First-principles data

We ran HISS on an O vacancy with added NH near the a-SiO2/a-InGaZnO4 interface (at a depth of 0.7 Å in amorphous InGaZnO4 from interface 2) (remark: one site in one model; the same calculation in HSE06 missed its lab check) and found that its Et − Ev (+2/0), a-InGaZnO4 is 2.04 eV.